bare non-crystalline InGaZnO4, surface Ga atom (bonded to H and 3 O; 1.8 Å below the adsorbate-free surface's top heavy atom) beside reacted SiH4 (split into SiH3 (on O) and H (on Ga)), 0.86 nm⁻² coverage
functional: HSE06 ΔSCF on r2SCAN+rVV10 geometries
remark: its lab check passed, but had no case like this; one small patch, and a learned potential made the glass; other products may be lower
gallium 2p3/2 core-electron binding energy shift (ΔCEBE) from the same level in the substrate: -0.06 eV

substitutional nitrogen impurity (N_O) in an amorphous oxide of Ga and Zn in the atomic ratio 2:1, at an O site with original Ga–O bond lengths of 1.86, 1.92 and 2.02 Å, EF at the CBM, referenced to ½N2 and ½O2
functional: HISS
remark: a learned potential made the glass; not checked against measurements, and a related check on crystals missed; one site in one model
formation energy at charge -1: 2.99 eV